crystal & symmetry & functional & ΔH$_{f}$ [eV per atom] \\
\hline
MnPt4 & C2/m & DFT-r2SCAN & -0.41 \\
Br6 Cd1 Mn1 Tl2 & No. 148 & r²SCAN+U+rVV10 & -1.05 \\
CaP4 & P21/c & DFT-r2SCAN & -0.60 \\
Ag2 Ba4 Zn1 & No. 139 & DFT-r2SCAN & -0.15 \\
Al1 Ca1 Cu1 Ga2 & No. 119 & DFT-r2SCAN & -0.41 \\
Cu2 F6 Na1 Rb1 & No. 123 & DFT-r2SCAN & -2.29 \\
In2 La1 Mg3 & No. 12 & DFT-r2SCAN & -0.36 \\
KNaPaF6 & P-3 & DFT-r2SCAN & -3.72 \\